First-principles data

With BLYP, we obtain for W2Mo (space group I4/mmm) a near-Fermi-level density of states (DOS, window half-width ≈ 0.2 eV) of 0.536 states/eV per atom.
Calculations on the (100) surface of PtNiAl2 (space group I4/mmm) (6.2 Å film) with DFT (r2SCAN) yield a near-Fermi-level density of states (DOS, window half-width ≈ 0.2 eV) of 0.395 states/eV per atom.